Computed values

r2SCAN meta-GGA run on orthorhombic LaGe₃N₅ (space group Pna2₁) finished: formation energy = -0.55 eV per atom